{"compound": "Te₄O₄SeS₃", "space_group": "Cm", "method": "r²SCAN", "remark": "doubtful: it includes the strain energy of another functional's geometry", "ΔH_mix relative to TeOSe (P21/m) and TeOS (P21/m) [meV atom⁻¹]": 1.182}